Computed values

We ran DFT-r2SCAN on Bi substituting for Co in TiCoGe (P31m) (1 in 9) (remark: doubtful: the cells may be in different spin or electronic states, so their differences needn't come from the stated change) and found that its density of states within about 0.4 eV of the Fermi energy is 0.559 states/eV per atom, its spin polarization near EF is 9.40 %, its total magnetization of the cell is 5.345 μB and its maximum spin magnetic moment on a single atom is 1.137 μB. We ran r2SCAN+SOC on a Hf-on-W substitution in NbWCr₂ (P4/mmm, No. 123) (1 in 8) and found that its density of states within about 0.4 eV of the Fermi energy is 0.701 states/eV per atom. When a Br-on-S substitution in 1T-NbS₂ (P3̄m1, No. 164) (1 in 18) is calculated with rVV10, the density of states within about 0.4 eV of the Fermi energy is 0.455 states/eV per atom. We ran r2SCAN+D3(BJ) on MoTaS₂Se₂ (P6̄m2, No. 187) and found that its density of states within about 0.4 eV of the Fermi energy is 0.423 states/eV per atom. We ran DFT-PBEsol on a neutral vacant Pt site in Ba₄PtPd₂ (I4̄2d, No. 122) (28-atom cell) and found that its density of states within about 0.4 eV of the Fermi energy is 0.556 states/eV per atom. When a Si-on-Ga substitution (site 2 of 3) in Ba₂PtPd₃Ga₄ (C222, No. 21) (1 in 12) is calculated with r2SCAN-L, the density of states within about 0.4 eV of the Fermi energy is 0.523 states/eV per atom. When a Pt-on-Au substitution (14-fold site) in Ca₄Au₃Sb (I4/mmm, No. 139) (1 in 12) is calculated with DFT-HSE06 (remark: doubtful), the density of states within about 0.4 eV of the Fermi energy is 0.370 states/eV per atom. When a neutral Ru-on-Ta antisite in TiTaRu6 (P4/mmm) (32-atom cell) is calculated with HSE12, the density of states within about 0.4 eV of the Fermi energy is 0.737 states/eV per atom. When Mn substituting for Al in B2 CoAl (Pm-3m) (12.5% Mn) is calculated with DFT-HSE06, the density of states within about 0.4 eV of the Fermi energy is 0.333 states/eV per atom, the spin polarization near EF is 17.89 %, the total magnetization of the cell is 7.148 μB and the maximum spin magnetic moment on a single atom is 3.752 μB. When Zn substituting for Cu (site 3 of 6) in AgCu2 (Cm) (1 in 24) is calculated with DFT-r2SCAN, the density of states within about 0.4 eV of the Fermi energy is 0.284 states/eV per atom. We ran OFR2 on TiNb2Cu (P4mm) and found that its density of states within about 0.4 eV of the Fermi energy is 1.042 states/eV per atom. When a substitutional Pt dopant in Pd (1 in 27) is calculated with LAK, the density of states within about 0.4 eV of the Fermi energy is 1.731 states/eV per atom. We ran DFT-HSE06 on neutral Si on the Ni site in Hf₂NiSi₃ (Fmmm, No. 69) (36-atom cell) and found that its density of states within about 0.4 eV of the Fermi energy is 0.256 states/eV per atom. We ran TM on a Ga-on-Zr substitution in Co₂ZrSi₂ (I4/mmm, No. 139) (1 in 5) and found that its density of states within about 0.4 eV of the Fermi energy is 0.547 states/eV per atom. We ran r2SCAN+rVV10 on a Cl-on-S substitution (site 2 of 3) in Mo₃ReS₆Te₂ (Pmm2, No. 25) (16.7% Cl) and found that its density of states within about 0.4 eV of the Fermi energy is 0.239 states/eV per atom. When BaGaGeSb₃ (P2₁/m, No. 11) is calculated with DFT-HSE06, the density of states within about 0.4 eV of the Fermi energy is 0.123 states/eV per atom.